[r²SCAN+rVV10] β-Si3N4(0001) surface with initial F and NH coverages of 6.0 and 6.0 nm⁻², respectively, after uptake of 1.3 HF per nm², surface unit cell of 1.50 nm² (remark: a rebuilt layer, which a real surface needn't reach): shift of the vacuum level from the unmodified surface, relative to the potential deep in the slab = 0.07 eV
[rev-vdW-DF2//r²SCAN+rVV10] initially bare monoclinic ZrO2(-111), after replacing 3.0 O per nm² by 2 Cl each, 1.33 nm² cell: shift of the vacuum level from the unmodified surface, relative to the potential deep in the slab = 1.15 eV